Computed values

| Compound | Space group | Functional | Shear modulus [GPa] | Young's modulus [GPa] |
|---|---|---|---|---|
| Ba₃AgSi₅ | No. 189 | r2SCAN | 43 | 104 |
| CaWMoO7 | P1 | r2SCAN | 43 | 106 |
| BaNiC₂ | No. 129 | r²SCAN+rVV10 | 23 | 62 |
| CsMgSb | P4/nmm | r2SCAN | 12 | 31 |
| TaVNi₂Sn₂ | No. 194 | r2SCAN | 76 | 197 |
| BiIn₂Te₂ | No. 166 | r²SCAN+rVV10 | 13 | 34 |
| VMo₂P₃ | No. 194 | r2SCAN | 145 | 354 |
| Ni₅PtZn₂ | No. 115 | r2SCAN | 78 | 207 |
| SrS | Pm-3m | r²SCAN+rVV10 | 26 | 69 |
| CeCoP | No. 194 | r2SCAN | 19 | 52 |
| LaCuSb | No. 194 | r2SCAN | 47 | 118 |
| SnIr₂S₃ | No. 4 | r²SCAN+rVV10 | 89 | 227 |